compound & symmetry & theory & result \\
\hline
Cu3ScS4 & Cmmm & PET-OMat-S (machine-learned potential) & volume per atom 15.9 A^3/atom \\
Pt5Pd & P4/mmm & PET-OMat-S (machine-learned potential) & E_f -0.02 eV/atom \\